Simulation summary

crystal & space group & system & expt. & functional & remark & result \\
\hline
Ge$_2$Sb$_2$Se$_5$ & No. 164 & uniaxial [1$\bar{1}$00] strain of +1% & - & rev-vdW-DF2 & - & unit-cell edge length a 4.036 Å; c 32.59 Å; mass density 5.695 g cm⁻³; average distance from each atom to its closest neighbor 2.774 Å; shortest Ge–X distance (X in the first shell) 2.646 Å; distance from Ge to its farthest first-shell neighbor 2.839 Å \\
Zr$_3$S$_2$Se$_2$Te$_2$ & No. 156 & P3m1 configuration, 33% heteroatomic pairs & - & r2SCAN+D3(BJ) & - & unit-cell edge length a 3.803 Å; c 18.90 Å; mass density 5.267 g cm⁻³; average distance from each atom to its closest neighbor 2.679 Å \\
Ge$_5$Si$_4$C & No. 44 & +1% (001) biaxial strain & - & r2SCAN & - & unit-cell edge length a 3.804 Å; cell length b 3.805 Å; c 26.65 Å; mass density 4.197 g cm⁻³; average distance from each atom to its closest neighbor 2.300 Å; shortest Ge–X distance (X in the first shell) 2.361 Å \\
Au-Cu compound Au$_2$Cu & No. 63 & +2% (001) biaxial strain & - & r2SCAN & - & unit-cell edge length a 3.723 Å; mass density 15.95 g cm⁻³; average distance from each atom to its closest neighbor 2.740 Å; shortest Au–X distance (X in the first shell) 2.730 Å; strain along the (001) plane normal -2.675 % \\
MgHg2STe2 & Cm & at 1.5 GPa & - & HSE06 & - & unit-cell edge length a 14.60 Å; cell length b 4.431 Å; c 6.180 Å; mass density 6.524 g cm⁻³; average distance from each atom to its closest neighbor 2.585 Å; shortest Mg–X distance (X in the first shell) 2.408 Å \\
Y-Pt compound Y$_2$Pt & No. 62 & -1% (100) biaxial strain & - & r2SCAN & - & unit-cell edge length a 7.231 Å; cell length b 4.743 Å; c 8.733 Å; mass density 8.271 g cm⁻³; average distance from each atom to its closest neighbor 2.846 Å; shortest Y–X distance (X in the first shell) 2.822 Å \\
AgCuPdSn & Pmmm & - & - & r2SCAN & - & unit-cell edge length a 3.748 Å; cell length b 4.086 Å; c 4.240 Å; mass density 10.14 g cm⁻³; average distance from each atom to its closest neighbor 2.772 Å \\
Ru7Rh2Ni & P3m1 & -4.5% biaxial strain in the (0001) plane & - & r2SCAN & - & unit-cell edge length a 2.575 Å; c 21.73 Å; mass density 12.94 g cm⁻³; average distance from each atom to its closest neighbor 2.570 Å; shortest Rh–X distance (X in the first shell) 2.575 Å; distance from Rh to its farthest first-shell neighbor 2.699 Å \\
beta-oxygen & No. 166 & -2% (0001) biaxial strain & unstrained O2 (β, R-3m): a = 3.307, c = 11.256 Å (38 K) & HSE06+D3 & doubtful: two programs disagree under rVV10 & unit-cell edge length a 3.356 Å; c 11.35 Å; average distance from each atom to its closest neighbor 1.210 Å; shortest O–X distance (X in the first shell) 1.210 Å; distance from O to its farthest first-shell neighbor 1.210 Å \\
stannite Cu2CdSnS4 & I-42m & +1% uniaxial strain along [110] & unstrained Cu2CdSnS4 (tetragonal, I-42m): a = 5.59, c = 10.84 Å, density = 4.75 g/cm³ (experimental) & HSE06 & - & unit-cell edge length a 5.647 Å; c 10.84 Å; mass density 4.675 g cm⁻³; average distance from each atom to its closest neighbor 2.380 Å; shortest Sn–X distance (X in the first shell) 2.416 Å; distance from Sn to its farthest first-shell neighbor 2.419 Å \\
ordered Ge$_{0.5}$Si$_{0.5}$O$_2$ & No. 109 & -1.5% (001) biaxial strain & - & r2SCAN & - & unit-cell edge length a 5.990 Å; c 5.593 Å; mass density 5.452 g cm⁻³; average distance from each atom to its closest neighbor 1.782 Å; shortest Si–X distance (X in the first shell) 1.761 Å; distance from Si to its farthest first-shell neighbor 1.820 Å \\
Nb-W-Mo compound Nb$_3$W$_2$Mo$_3$ & No. 71 & +2% (001) biaxial strain & - & r2SCAN & - & unit-cell edge length a 3.266 Å; cell length b 4.606 Å; c 17.90 Å; mass density 11.52 g cm⁻³; average distance from each atom to its closest neighbor 2.734 Å; shortest Nb–X distance (X in the first shell) 2.766 Å \\